Computed values

According to GGA-PBEsol, the Mn-Ga-Sn compound MnGaSn (No. 107) ((001) biaxial strain, ε$_{∥}$ = +1.5%, ε$_{⊥}$ = 0) has a mean density of states in a window of roughly ±0.4 eV centred on E$_{F}$ of 0.654 states/eV per atom, a maximum phonon frequency at Γ (simulation cell) of 201.6 1/cm, a maximum site-projected spin moment of 2.749 μB, an energy difference ΔE with respect to the unstrained lattice of 3.869 meV/atom and an average of the two in-plane principal stresses (tension taken as positive) of 2.399 GPa.